First-principles data

## SrV2O6 (C2/m), (010) surface, 7.3 Å film
PBEsol+U results
remark: doubtful: it includes the strain energy of another functional's geometry
surface formation energy: 0.57 J/m2

## ordered W₀.₅Mo₀.₅Si₂C₃ (No. 156), B replacing Si (site 1 of 4), 1 in 16
PET-OMAD-S (machine-learned potential) results
energy of substitution: 1.59 eV

## BaVNiP₂ (No. 119)
GGA-PBEsol results
calculated band-gap energy: 0.00 eV

## RhSbO4 (I41md), (110) surface, 11.6 Å film
HSE results
electron affinity: 5.30 eV

## AgZn2BO4 (I-42m), (100) surface, 9.5 Å film
GGA-PBEsol results
VBM depth below vacuum: 6.46 eV

## YbAl₂Si₂ (No. 164), (112̄0) face, 4.1 Å film
MS-PBEl results
remark: 4f levels left out
VBM depth below vacuum: 4.51 eV

## CaPtCuGa₂ (No. 119), (100) face, 4.1 Å film
r2SCAN+SOC results
remark: doubtful: it includes the strain energy of another functional's geometry
surface formation energy: 1.01 J/m2

## CrB-type NiB, As replacing Ni, 1 in 12
HISS results
DOS near E_F (about ±0.4 eV): 0.241 states/eV per atom

## InBP₂ (No. 156), (112̄0) face, 5.4 Å film
r2SCAN+SOC results
electron affinity: 4.70 eV

## TlInTiF₆ (No. 8), (010) face, 6.0 Å film
HSE results
electron affinity: 2.60 eV

## Ca₄LaSe₅ (No. 139)
GGA-PBEsol results
remark: without LO-TO splitting
highest-frequency Γ mode without LO–TO splitting: 209 cm-1

## Zr₃Fe (No. 63), Ru replacing Fe, 1 in 6
HSE results
energy of substitution: -2.15 eV

## LaPdSn (P31m), neutral Pd-on-Sn antisite, 27-atom cell
r²SCAN results
avg. 1NN radial relaxation around the defect (+ outward, − inward): -0.018 angstrom
maximum change in position of a host atom: 0.154 angstrom

## CaPb₂Te₃, (010)-oriented slab, about 10 Å thick, with Ba for the outermost Ca
HSE results
electron affinity: 2.85 eV

## Cr₂FeGaN (No. 123), neutral Fe-on-Ga antisite defect, 30-atom cell
HSE results
remark: doubtful: the result may owe much to the strain of another method's geometry
DOS near E_F (about ±0.4 eV): 0.246 states/eV per atom
spin polarization around the Fermi energy: -19.42 %

## PdNiSb4 (P21/c)
GGA-PBEsol results
DOS near E_F (about ±0.4 eV): 0.399 states/eV per atom

## V₄W₃Cr (No. 123), (110) face, 4.3 Å film
HSE results
vacuum work function: 4.77 eV

## Sr6N2BiSb (Fm-3m), neutral N vacancy, 30-atom cell, from the pure elements
r²SCAN results
energy of formation: 3.07 eV

## AlGeTe₃ (No. 36), free-standing 2D crystal, 1 layer
vdW-DF2 results
DOS near E_F (about ±0.2 eV): 0.446 states/eV per atom

## BaCaSn (No. 62), (001) face, 19.1 Å film
HSE results
⟨d_NN⟩: 3.329 angstrom
slab thickness between the outermost nuclei: 18.12 angstrom
minimum nearest-neighbour distance: 3.165 angstrom

## ordered W₀.₅Mo₀.₅Al₅ (No. 149), Cd replacing Al (site 1 of 5), 1 in 30
GAM results
energy of substitution: 1.71 eV

## LaCo₂Ga₅ (No. 71), (010) face, 6.8 Å film
r²SCAN results
⟨d_NN⟩: 2.407 angstrom
slab thickness between the outermost nuclei: 5.840 angstrom
minimum nearest-neighbour distance: 2.243 angstrom

## ordered BiOBr₀.₅I₀.₅ (No. 99)
rVV10 results
incompressibility: 39 GPa

## Sc2TiZnN (P4/mmm), neutral N vacancy, 30-atom cell
r²SCAN results
DOS near E_F (about ±0.4 eV): 0.612 states/eV per atom